Simulation summary

gaseous HfMe, name: methylhafnium by ωB97X-D3(BJ) => Hirshfeld atomic charge of Hf 0.21 e, Hirshfeld charge of the methyl ligand -0.21 e, Hf Hirshfeld spin population 0.98, Hirshfeld spin population on the methyl ligand 0.01